First-principles data

* NiCu5 (Cmmm), at 5 GPa: DFT-r2SCAN length of lattice vector a 3.545 Å, unit cell dimension b 10.53 Å, unit cell dimension c 3.513 Å, mass per unit volume 9.533 g/cc, mean nearest-neighbor separation 2.475 Å, distance from nickel to the closest atom in its first coordination shell 2.474 Å
* ScCr4C4 (I4/m): vdW-DF2 (remark: doubtful: it includes the strain energy of another functional's geometry) formation energy -0.20 eV atom⁻¹